diffusion Monte Carlo on cohesion (with LDA's fixed nodes) gives Be6AsP3 (C2) a cohesive energy by diffusion Monte Carlo of 3.58 eV per atom.

diffusion Monte Carlo on cohesion (with LDA's fixed nodes) predicts that chrysoberyl (BeAl2O4) has a cohesive energy by diffusion Monte Carlo of 6.36 eV per atom.